## ZrSiSb in P4/nmm
r²SCAN results
shear modulus: 88 GPa
Young's modulus: 208 GPa

## BaHgSe2 in Pmc21
r2SCAN+rVV10 results
shear modulus: 15 GPa
Young's modulus: 39 GPa